{"formula": "W2N", "sg": "I41/amd", "case": "free-standing 0.48 nm diameter [110] nanowire, 9 atoms per repeat, as W6N3, 300 K, current along the wire", "xc": "r²SCAN", "remark": "not checked against measurements; partly reconstructed from the ideal cut; magnetic here, unlike the bulk, perhaps spuriously; functionals differ widely on its moments; another spin state competes", "ballistic quantum conductance at ΔE_F = -0.2 eV [G₀]": 0.985, "ballistic quantum conductance at ΔE_F = -0.1 eV [G₀]": 0.997, "ballistic quantum conductance at ΔE_F = +0.1 eV [G₀]": 0.843, "ballistic quantum conductance at ΔE_F = +0.2 eV [G₀]": 0.752}
{"formula": "ditantalum silicide", "sg": "I4/mcm", "case": "free-standing wire, 0.48 nm across and running along [110],, 10 atoms/cell, cell formula Ta6Si4, 300 K, I ∥ wire axis", "xc": "PBEsol on rescaled r²SCAN geometries", "remark": "not checked against measurements", "ballistic Landauer conductance [G₀]": 1.98, "area-normalized ballistic conductance [×10¹⁵ S/m²]": 0.844, "specific ballistic conductance (G/A) divided by its bulk value": 2.17, "σ/σ_bulk in the constant relaxation time approximation with τ = τ_bulk": 2.87, "majority-spin ballistic conductance fraction G_maj/(G_maj + G_min) [%]": 53}